When Na3Np4O12 (C2/c, No. 15) is calculated with r2SCAN, the ΔE_hull is 55 meV per atom, the E_coh is 5.84 eV/atom, the mass per unit volume is 7.11 g/cm^3 and the formation energy with SOC is -2.994 eV/atom.

When Hf2ZrIn3 (Cmmm, No. 65) is calculated with r2SCAN, the volume-normalised absorption cross-section of a small spherical particle in water over 400–700 nm is 14 μm²/μm³ and the volume-normalised absorption cross-section of a small spherical particle in water over 700–1350 nm is 6.8 μm²/μm³.

When ordered SnSb0.5As0.5 (R3m, No. 160) is calculated with r2SCAN+rVV10, the electric field gradient Vzz at Sb is -1.29 ×10²¹ V/m², the ηQ(Sb) is 0.00, the Sb quadrupolar coupling magnitude is 16.9 MHz, the highest-frequency Sb NQR line is 5.07 MHz, the electric field gradient Vzz at As is 1.69 ×10²¹ V/m² and the ηQ(As) is 0.00.

When K3TlPu2S6 (C2/m) is calculated with r2SCAN+rVV10, the valence-band effective DOS at 300 K is 1.3e+20 cm⁻³, the valence-band separation Ev1 − Ev2 within the VBM spin channel is 0.36 eV and the absolute energy difference between the majority- and minority-spin VBMs is 0.11 eV.

When Mn6FeCo5 (Immm, No. 71) is calculated with r2SCAN, the formation enthalpy is -0.09 eV/atom.

We ran r2SCAN on MgAg3Zn (C2/c, No. 15) and found that its interband part of Im ε(ω) at a photon energy of 3 eV is 7.9 and its interband part of Im ε(ω) at a photon energy of 5 eV is 2.9.

When Y4Sn3 (I-43d) is calculated with r2SCAN, the orbital-resolved DOS at EF for Y 4d (eV⁻¹ per Y atom) is 0.16, the orbital-resolved DOS at EF for Sn 5s (eV⁻¹ per Sn atom) is 0.001 and the orbital-resolved DOS at EF for Sn 5p (eV⁻¹ per Sn atom) is 0.008.

When LiCa2InCl6 (R3, No. 146) is calculated with r2SCAN+rVV10, the closest Li–Cl contact distance is 2.65 Å, the closest Ca–Cl contact distance is 2.70 Å and the closest In–Cl contact distance is 3.00 Å.

When CaYMgAl (P4mm, No. 99) is calculated with r2SCAN, the closest Y–Al contact distance is 3.14 Å, the closest Ca–Al contact distance is 3.24 Å and the closest Y–Mg contact distance is 3.30 Å.

When MgZr2TiN (P4/mmm) is calculated with r2SCAN, the closest Ti–N contact distance is 2.05 Å, the closest Zr–N contact distance is 2.29 Å and the closest Mg–Zr contact distance is 3.07 Å.

When Cs2KMn3F12 (C2/c, No. 15) is calculated with HSE06, the calculated minimum direct band gap is 3.71 eV.

When C6H14ClNO3Zn (P-1, No. 2) is calculated with HSE06, the calculated band gap Eg is 6.54 eV.

We ran r2SCAN+rVV10 shifted to the HSE06 gap on Hg3SnTe2F6 (P-3m1) and found that its long-wavelength index of refraction is 2.30, its ion-clamped dielectric constant is 5.30, its optical constant n at 589 nm is 2.49, its long-wavelength birefringence is 0.100, its birefringence Δn at 589 nm is 0.119 and its νd is 8.9.

When V3ZnN (Cmcm, No. 63) is calculated with r2SCAN, the plasma energy ħω_p is 2.07 eV, the root-mean-square Fermi velocity is 2.14 ×10⁵ m/s, the ρλ is 32.1 ×10⁻¹⁶ Ω m², the minimum plasma frequency is 1.26 eV, the maximum plasma energy ħω_p is 2.44 eV and the best-axis ρλ is 25.6 ×10⁻¹⁶ Ω m².

When PdAu2Zn (P4/mmm, No. 123) is calculated with r2SCAN, the volume-normalised absorption cross-section of a small spherical particle in water over 400–700 nm is 18 μm²/μm³ and the volume-normalised absorption cross-section of a small spherical particle in water over 700–1350 nm is 4.0 μm²/μm³.

When Cr2AsP (Pmmn) is calculated with r2SCAN, the ⟨V_Bader⟩(Cr) is 10.4 Å3, the ⟨V_Bader⟩(As) is 21.7 Å3 and the ⟨V_Bader⟩(P) is 19.8 Å3.